First-principles data

ωB97M-V/SMD//B3LYP-D4 with 12 explicit outer waters run on reaction of [MoO(OH)3(H2O)] with C6H8O7 in water to give [MoO(C6H5O7)(H2O)2] and 2 H2O, ligand, in any protonation state: citrate (remark: not checked against measurements, and ωB97M-V/SMD's mean absolute error on binding constants is 2.5 log units) finished: log10 of the equilibrium constant at 25 °C = 7.7, standard Gibbs energy of reaction at 25 °C = -44.1 kJ/mol
LC-ωPBE-D3(BJ)/SMD//B3LYP-D4 with no outer waters run on reaction of [Zr(OH)4(H2O)2] with C4H6O5 in water to give [Zr(C4H4O5)(OH)2(H2O)2] and 2 H2O, ligand, in any protonation state: L-malate (remark: not checked against measurements, and ωB97M-V/SMD's mean absolute error on binding constants is 9.3 log units) finished: log10 of the equilibrium constant at 25 °C = 10.7